DFT results

With r2SCAN+rVV10 shifted to the HSE06 gap, we obtain for NaCrGeSe3 (space group P21/m) a computed optical absorption onset relative to Eg of 0.16 eV, a direct absorption onset at α = 10 μm⁻¹ of 1.98 eV, a direct-transition absorption coefficient α(589 nm) of 14 per μm and a η_max of an ideal 0.5 μm thick solar cell (direct transitions only) of 28.0 %.
With r2SCAN+rVV10 shifted to the HSE06 gap, we obtain for orthorhombic BaCu2Te2 (barium copper telluride) (space group No. 62) a computed optical absorption onset relative to Eg of 0.34 eV, a direct absorption onset at α = 10 μm⁻¹ of 2.34 eV, a direct-transition absorption coefficient α(589 nm) of 6.9 per μm and a η_max of an ideal 0.5 μm thick solar cell (direct transitions only) of 23.6 %.
With r2SCAN shifted to the HSE06 gap, we obtain for triclinic Ba5Ti2N6 (barium titanium nitride) (space group No. 2) a computed optical absorption onset relative to Eg of 0.19 eV, a direct absorption onset at α = 10 μm⁻¹ of 3.11 eV, a direct-transition absorption coefficient α(589 nm) of 0.00 per μm and a η_max of an ideal 0.5 μm thick solar cell (direct transitions only) of 9.6 %.
With r2SCAN+U shifted to the HSE06 gap, we obtain for tetragonal SrAcMo2O8 (strontium actinium molybdenum oxide) (space group No. 119) a computed optical absorption onset relative to Eg of 0.15 eV, a direct absorption onset at α = 10 μm⁻¹ of 1.40 eV, a direct-transition absorption coefficient α(589 nm) of 0.00 per μm and a η_max of an ideal 0.5 μm thick solar cell (direct transitions only) of 10.2 %.
With r2SCAN+rVV10 shifted to the HSE06 gap, we obtain for monoclinic Cs2Er2PuS6 (cesium erbium plutonium sulfide) (space group No. 12) (remark: 4f levels left out) a computed optical absorption onset relative to Eg of 0.09 eV, a direct absorption onset at α = 10 μm⁻¹ of 3.16 eV, a direct-transition absorption coefficient α(589 nm) of 0.00 per μm and a η_max of an ideal 0.5 μm thick solar cell (direct transitions only) of 12.7 %.
With r2SCAN+rVV10 shifted to the HSE06 gap, we obtain for C15H13N3O4 (space group P21) a computed optical absorption onset relative to Eg of 0.13 eV, a direct absorption onset at α = 10 μm⁻¹ of 3.72 eV, a direct-transition absorption coefficient α(589 nm) of 0.00 per μm and a η_max of an ideal 0.5 μm thick solar cell (direct transitions only) of 6.5 %.
Calculations on orthorhombic AsBiCaCdSr (space group No. 36) with r2SCAN shifted to the HSE06 gap+SOC yield a computed optical absorption onset relative to Eg of 0.39 eV, a direct absorption onset at α = 10 μm⁻¹ of 1.90 eV, a direct-transition absorption coefficient α(589 nm) of 14 per μm and a η_max of an ideal 0.5 μm thick solar cell (direct transitions only) of 10.1 %.
With r2SCAN+U shifted to the HSE06 gap, we obtain for triclinic NbO24P6W3 (space group No. 1) a computed optical absorption onset relative to Eg of 0.11 eV, a direct absorption onset at α = 10 μm⁻¹ of 3.76 eV, a direct-transition absorption coefficient α(589 nm) of 1.8 per μm and a η_max of an ideal 0.5 μm thick solar cell (direct transitions only) of 8.9 %.